Simulation summary

Task: estimate the rev-vdW-DF2 result for the band of the N-H stretch of hydrogen-bonded NH2 bonded to two Si (the higher in wavenumber of 2 such; one mode per cell) at the reacting site after the step N-H* + MoCl5 → N-MoCl4* + HCl on (0001)-oriented β-Si3N4 with 6.0 NH2 and 6.0 NH surface species per nm² (1.5 nm² cell) (remark: the product may have lower forms).
Answer: average length of the bonds undergoing the stretching vibration 1.046 angstrom

Q: What does scalar-relativistic Hartree-Fock give for an isolated pair of neutral B and Ba atoms (lowest electronic state found, classical scattering by the repulsive part of the potential, by centre-of-mass energy) (remark: not checked against measurements)?
A: The momentum-transport cross section for collisions at 100 eV is 3.10 Å², the momentum-transport cross section for collisions at 300 eV is 1.66 Å², the momentum-transport cross section for collisions at 1000 eV is 0.744 Å² and the momentum-transport cross section for collisions at 3000 eV is 0.311 Å².